Computed values

At the r2SCAN+rVV10 level, AuGeSe3 (C2/m) shows a formation energy of -0.19 eV/atom.